DFT results

When C on O's site next to La on Hf's site in monoclinic HfO2 (P21/c) (on the O site with 3 Hf neighbours at a mean 2.08 Å, net spin 1 μB at charge +2 and 2 μB at charge +1, in a metastable form at charge +1) is calculated with DFT (r2SCAN) (remark: it has rearranged away from the named sites; one charge is never the lowest (negative U); a lower electronic state was found; such energies were too low in their lab check), the classical (Franck-Condon) emission energy for radiative electron capture at charge +2 is 0.41 eV and the vertical photoionization energy for electron emission from charge state +1 is 2.39 eV.

When Al_Ga–Va_Zn in InGaZnO4 (indium gallium zinc oxide) (P2/m) (ordered cation arrangement, net magnetization 1 μB (q = +1), 0 μB (q = 0)) is calculated with hybrid DFT (HSE06) (remark: one charge is never the lowest (negative U); such energies were too low in their lab check), the classical (Franck-Condon) emission energy for radiative electron capture at charge +1 is 0.15 eV, the vertical photoionization energy for electron emission from charge state 0 is 2.99 eV and the vertical optical ionization energy, hole to the valence band, initial charge state +1 is 2.87 eV.

We ran HISS on N on O's site in monoclinic ZrO2 (P21/c) (on the O site with 4 Zr neighbours at a mean 2.21 Å, net spin 1 μB at charge 0 and 0 μB at charge -1, in a metastable form at charge 0) (remark: one charge is never the lowest (negative U); the host also self-traps holes; such values missed their lab check) and found that its vertical luminescence energy for valence-band hole capture, initial defect charge -1 is 0.83 eV and its vertical optical ionization energy, hole to the valence band, initial charge state 0 is 3.45 eV.

We ran DD-r2SCAN on Va_O–Va_O in ordered Hf0.5Zr0.5O2 (Pc) (O sites coordinated by 2 Hf + 1 Zr (mean bond 2.11 Å) and by 2 Hf + 2 Zr (mean bond 2.19 Å), magnetic moment 1 μB for q = +3 and 0 μB for q = +2, q = +3 in its metastable geometry) (remark: one charge is never the lowest (negative U); the pair isn't bound at some charges; the host also self-traps holes; such values missed their lab check) and found that its vertical luminescence energy for valence-band hole capture, initial defect charge +2 is 2.96 eV and its vertical optical ionization energy, hole to the valence band, initial charge state +3 is 4.97 eV.

When F on N's site next to Ge on Ga's site in wurtzite GaN (P63mc) (net spin 1 μB at charge +2 and 0 μB at charge +1) is calculated with HISS (remark: one charge is never the lowest (negative U); the pair isn't bound at some charges; such values missed their lab check), the classical (Franck-Condon) emission energy for radiative electron capture at charge +2 is 1.07 eV, the vertical photoionization energy for electron emission from charge state +1 is 3.27 eV, the vertical luminescence energy for valence-band hole capture, initial defect charge +1 is 0.79 eV and the vertical optical ionization energy, hole to the valence band, initial charge state +2 is 2.99 eV.

We ran HISS on the point defect Cu_Ga in GaP (gallium monophosphide) (net spin moment: 2 μB for charge 0, 1 μB for charge -1) (remark: such values missed their lab check) and found that its classical (Franck-Condon) emission energy for radiative electron capture at charge 0 is 2.01 eV, its vertical photoionization energy for electron emission from charge state -1 is 2.29 eV, its vertical luminescence energy for valence-band hole capture, initial defect charge -1 is 0.25 eV and its vertical optical ionization energy, hole to the valence band, initial charge state 0 is 0.53 eV.

We ran DFT (r2SCAN) on vanadium on the Y site in cubic yttrium sesquioxide (6-fold O-coordinated Y site, mean distance 2.28 Å, total magnetic moment 1 μB for q = +3 and 0 μB for q = +2) (remark: one charge would lose its carrier to a band; such energies were too low in their lab check) and found that its classical (Franck-Condon) emission energy for radiative electron capture at charge +3 is 3.88 eV.

We ran DD-r2SCAN on Cr on Sn's site in rutile SnO2 (P42/mnm) (net spin 2 μB at charge 0 and 3 μB at charge -1) (remark: such values missed their lab check) and found that its classical (Franck-Condon) emission energy for radiative electron capture at charge 0 is 1.26 eV, its vertical photoionization energy for electron emission from charge state -1 is 3.05 eV, its vertical luminescence energy for valence-band hole capture, initial defect charge -1 is 0.94 eV and its vertical optical ionization energy, hole to the valence band, initial charge state 0 is 2.73 eV.

When the point defect Cu_Ge in rutile germanium(IV) oxide (net spin moment: 2 μB for charge -1, 1 μB for charge -2) is calculated with hybrid DFT (HSE06) (remark: such energies were too low in their lab check), the classical (Franck-Condon) emission energy for radiative electron capture at charge -1 is 0.43 eV, the vertical photoionization energy for electron emission from charge state -2 is 2.15 eV, the vertical luminescence energy for valence-band hole capture, initial defect charge -2 is 1.62 eV and the vertical optical ionization energy, hole to the valence band, initial charge state -1 is 3.35 eV.

We ran DD-r2SCAN on the point defect Re_Ga in monoclinic gallium sesquioxide (4-fold O-coordinated Ga site, mean distance 1.84 Å, total magnetic moment 0 μB for q = +4 and 1 μB for q = +3, metastable configuration for q = +3) (remark: such values missed their lab check) and found that its classical (Franck-Condon) emission energy for radiative electron capture at charge +4 is 2.34 eV and its vertical photoionization energy for electron emission from charge state +3 is 5.42 eV.

We ran DD-r2SCAN on the point defect Pt_C in diamond (carbon) (M_tot = 2 μ_B at q = 0, M_tot = 3 μ_B at q = -1, metastable state at q = 0) (remark: such values missed their lab check) and found that its classical (Franck-Condon) emission energy for radiative electron capture at charge 0 is 1.57 eV, its vertical photoionization energy for electron emission from charge state -1 is 1.98 eV, its vertical luminescence energy for valence-band hole capture, initial defect charge -1 is 3.60 eV and its vertical optical ionization energy, hole to the valence band, initial charge state 0 is 4.01 eV.

When B_C–Va_C in 4H-carborundum (P63mc) (kk configuration on C sites, total magnetic moment 0 μ_B for q = +1 and 1 μ_B for q = 0) is calculated with HISS (remark: such values missed their lab check), the classical (Franck-Condon) emission energy for radiative electron capture at charge +1 is 0.75 eV, the vertical photoionization energy for electron emission from charge state 0 is 2.10 eV, the vertical luminescence energy for valence-band hole capture, initial defect charge 0 is 1.58 eV and the vertical optical ionization energy, hole to the valence band, initial charge state +1 is 2.93 eV.

When Be_Ga–Va_Ga in GaAs (gallium monoarsenide) (M_tot = 3 μ_B at q = -1, M_tot = 2 μ_B at q = -2, metastable state at q = -1) is calculated with DD-r2SCAN (remark: the spin is unsure; the pair isn't bound at some charges; such values missed their lab check), the classical (Franck-Condon) emission energy for radiative electron capture at charge -1 is 0.75 eV and the vertical optical ionization energy, hole to the valence band, initial charge state -1 is 0.59 eV.

We ran HISS on Va_O–Va_O in α-aluminum(III) oxide (net spin moment: 1 μB for charge +1, 0 μB for charge 0) (remark: such values missed their lab check) and found that its classical (Franck-Condon) emission energy for radiative electron capture at charge +1 is 3.15 eV, its vertical photoionization energy for electron emission from charge state 0 is 5.61 eV, its vertical luminescence energy for valence-band hole capture, initial defect charge 0 is 3.83 eV and its vertical optical ionization energy, hole to the valence band, initial charge state +1 is 6.30 eV.

We ran DD-r2SCAN on C_Si–F_O in low quartz (silicon(IV) oxide) (M_tot = 0 μ_B at q = +1, M_tot = 1 μ_B at q = 0, metastable state at q = +1) (remark: it has rearranged away from the named sites; such values missed their lab check) and found that its classical (Franck-Condon) emission energy for radiative electron capture at charge +1 is 1.87 eV, its vertical photoionization energy for electron emission from charge state 0 is 6.81 eV, its vertical luminescence energy for valence-band hole capture, initial defect charge 0 is 3.77 eV and its vertical optical ionization energy, hole to the valence band, initial charge state +1 is 8.71 eV.

When Hf_Al–Va_N in AlN (aluminium nitride) (net spin moment: 1 μB for charge -1, 0 μB for charge -2) is calculated with HISS (remark: such values missed their lab check), the classical (Franck-Condon) emission energy for radiative electron capture at charge -1 is 0.51 eV, the vertical photoionization energy for electron emission from charge state -2 is 1.89 eV, the vertical luminescence energy for valence-band hole capture, initial defect charge -2 is 4.73 eV and the vertical optical ionization energy, hole to the valence band, initial charge state -1 is 6.11 eV.

When the point defect O_Si in Si (elemental silicon) (net spin moment: 1 μB for charge +1, 0 μB for charge 0) is calculated with DFT (r2SCAN) (remark: it has rearranged away from the named sites; a lower electronic state was found; one charge would lose its carrier to a band; such energies were too low in their lab check), the classical (Franck-Condon) emission energy for radiative electron capture at charge +1 is 0.63 eV and the vertical optical ionization energy, hole to the valence band, initial charge state +1 is 0.14 eV.

We ran hybrid DFT (HSE06) on the point defect Mg_Sc in cubic scandium sesquioxide (Ia-3) (6-fold O-coordinated Sc site, mean distance 2.12 Å, total magnetic moment 2 μB for q = +1 and 1 μB for q = 0) (remark: the same atoms are lower as another defect; such energies were too low in their lab check) and found that its classical (Franck-Condon) emission energy for radiative electron capture at charge +1 is 3.83 eV and its vertical optical ionization energy, hole to the valence band, initial charge state +1 is 1.88 eV.

We ran HISS on a vacancy of Mg in MgO (Fm-3m) (net spin 1 μB at charge -1 and 0 μB at charge -2) (remark: such values missed their lab check) and found that its classical (Franck-Condon) emission energy for radiative electron capture at charge -1 is 4.57 eV, its vertical photoionization energy for electron emission from charge state -2 is 7.56 eV, its vertical luminescence energy for valence-band hole capture, initial defect charge -2 is 0.25 eV and its vertical optical ionization energy, hole to the valence band, initial charge state -1 is 3.24 eV.

We ran DD-r2SCAN on N_O–Va_Zn in ZnO (zinc monoxide) (net spin moment: 2 μB for charge -1, 1 μB for charge -2) (remark: one charge is never the lowest (negative U); such values missed their lab check) and found that its classical (Franck-Condon) emission energy for radiative electron capture at charge -1 is 0.39 eV, its vertical photoionization energy for electron emission from charge state -2 is 2.21 eV, its vertical luminescence energy for valence-band hole capture, initial defect charge -2 is 1.14 eV and its vertical optical ionization energy, hole to the valence band, initial charge state -1 is 2.96 eV.

We ran hybrid DFT (HSE06) on the point defect Va_Ga in GaSb (gallium(III) antimonide) (net spin moment: 1 μB for charge -2, 0 μB for charge -3) (remark: such energies were too low in their lab check) and found that its classical (Franck-Condon) emission energy for radiative electron capture at charge -2 is 0.23 eV, its vertical photoionization energy for electron emission from charge state -3 is 0.38 eV, its vertical luminescence energy for valence-band hole capture, initial defect charge -3 is 0.39 eV and its vertical optical ionization energy, hole to the valence band, initial charge state -2 is 0.53 eV.

We ran DD-r2SCAN on the point defect Au_Ti in rutile titanium(IV) oxide (P42/mnm) (spin moment 1 μB at q = 0, 0 μB at q = -1, metastable structure at q = 0 and -1) (remark: one charge is never the lowest (negative U); depends on the cell's size; a lower state was found; such values missed their lab check) and found that its classical (Franck-Condon) emission energy for radiative electron capture at charge 0 is 0.91 eV and its vertical photoionization energy for electron emission from charge state -1 is 2.57 eV.

When Al_Si–Si_N in β-trisilicon tetranitride (P63/m) (3-fold Si-coordinated N site, mean distance 1.74 Å, total magnetic moment 1 μB for q = -1 and 0 μB for q = -2) is calculated with DD-r2SCAN (remark: one charge is never the lowest (negative U); the pair isn't bound at some charges; such values missed their lab check), the classical (Franck-Condon) emission energy for radiative electron capture at charge -1 is 1.84 eV, the vertical photoionization energy for electron emission from charge state -2 is 3.90 eV, the vertical luminescence energy for valence-band hole capture, initial defect charge -2 is 3.06 eV and the vertical optical ionization energy, hole to the valence band, initial charge state -1 is 5.11 eV.

When N_Ge–O_i in Ge (germanium) (net spin moment: 0 μB for charge +1, 1 μB for charge 0) is calculated with DFT (r2SCAN) (remark: depends on the cell's size; such energies were too low in their lab check), the classical (Franck-Condon) emission energy for radiative electron capture at charge +1 is 0.28 eV and the vertical optical ionization energy, hole to the valence band, initial charge state +1 is 0.17 eV.